BiIrTe (Pmn2₁, no. 31) by DFT (PBEsol) => magnetic moment 0.00 Bohr magnetons per atom
K4SrU3O12 (Im-3m) by r2SCAN+rVV10 => calculated VBM–CBM gap 2.34 eV
Cu3Au-type NaPb₃ by PBEsol, fully quasi-harmonic => mean linear thermal expansion coefficient at 300 K (full QHA, PBEsol) 28.3 10⁻⁶/K
CsRbSn2Br6 (Amm2) by r2SCAN+rVV10 => maximum eigenvalue of the hole effective-mass tensor 0.15 m₀, VB1–VB2 splitting at the VBM 1.84 eV, minimum energy separation to the next conduction band for states near the CBM 0.20 eV, minimum energy spacing between the highest and second-highest valence bands near the band edge 1.72 eV
Sn₃(PO₄)₂ (P2₁/c, no. 14) by HSE06 hybrid DFT => calculated VBM–CBM gap 3.36 eV
ThRhAl (P-62m, no. 189) by DFT (PBEsol) => resistivity of a square wire of width 8 nm at 300 K 35.8 μΩ cm
KTi2Ni3Sb3 (P3m1) by HSE06 hybrid DFT => calculated VBM–CBM gap 0.00 eV
Pb₃MgZnTe₅ (R3m, no. 160) by r2SCAN meta-GGA => calculated VBM–CBM gap 1.35 eV